DFT results

We ran PBE+D3(BJ) on Ag12AlSb2Si in No. 42 and found that its average DOS within approximately ±0.4 eV of the Fermi level is 0.259 states/eV per atom.
We ran DFT (PBEsol) on the rock salt FK (001) surface (13.5 Å thick layer) and found that its surface energy σ is 0.19 J/m².